Calculated properties

Crystal	Symmetry	Case	Theory	Remark	Result
alpha-Al2O3	-	diffusion of interstitial Mn, path: the lowest for long-range travel within one plane, charge +1	r²SCAN	a change of spin could lower the barrier; a rival form or path lies close; the supercell may bias an open shell's anisotropy; not checked against measurements	slope of the migration barrier with tensile biaxial strain in the (001) plane -158 meV/%; slope of the migration barrier with tensile strain under uniaxial stress along [100] (minimum over orientations) -144 meV/%; slope of the migration barrier with tensile strain under uniaxial stress along [100] (maximum over orientations) -1 meV/%
HfO2	Pca2_1, No. 29	diffusion of interstitial Cr, path: the lowest for long-range travel along one line, charge 0	r²SCAN	a change of spin could lower the barrier; the supercell may bias an open shell's anisotropy; not checked against measurements	slope of the migration barrier with tensile biaxial strain in the (001) plane -175 meV/%; slope of the migration barrier with tensile strain under uniaxial stress along [100] -98 meV/%
sinoite (Si2N2O)	-	diffusion of interstitial Fe, path: the lowest for long-range travel along one line, charge +2	r²SCAN	the supercell may bias an open shell's anisotropy; not checked against measurements	slope of the migration barrier with tensile biaxial strain in the (001) plane -148 meV/%; slope of the migration barrier with tensile strain under uniaxial stress along [100] 15 meV/%